Computed values

(112) monoclinic Ba2PtSb2 surface (space group C2/m, No. 12) by r2SCAN+rVV10 => work function 3.63 eV